| Compound | System | Theory | Remark | Isotropic ¹¹B hyperfine coupling constant [MHz] | b(¹¹B) (A∥ = a + 2b) [MHz] |
|---|---|---|---|---|---|
| h-BN | oxygen substitutional on nitrogen next to nitrogen on the boron site, at the measured lattice, charge 0, spin 1/2, about Cs symmetry, nucleus: B with 3 N at 1.44 to 1.45 Å, 3.12 Å from the atom with the most spin, mean of 2 alike | HSE06 | in a test radical the isotropic part was over 25% off the all-electron value | -0.08 | 0.70 |